compound & space group & method & density-of-states mass of the electrons [mₑ] & electron mass in the lightest direction [mₑ] & electron mass in the heaviest direction [mₑ] & electrons' distance to the next band at their edge [eV] & density-of-states mass of the holes [mₑ] & hole mass in the lightest direction [mₑ] \\
\hline
InGa5B2O12 & P21/m & r²SCAN & 0.33 & 0.32 & 0.35 & 2.40 & 8.51 & 2.11 \\
sodium calcium silver phosphide (NaCa$_{3}$Ag$_{2}$P$_{3}$) & Amm2 & r²SCAN & 0.17 & 0.15 & 0.25 & 0.66 & 0.39 & 0.12 \\
thallium copper zirconium selenide (TlCuZrSe$_{3}$) & Cmcm & r²SCAN & 1.20 & 0.27 & 4.34 & 0.21 & 1.17 & 0.23 \\
YP$_{12}$I$_{3}$ & P-1 & r2SCAN+rVV10 & 0.39 & 0.11 & 1.19 & 0.27 & 1.06 & 0.11 \\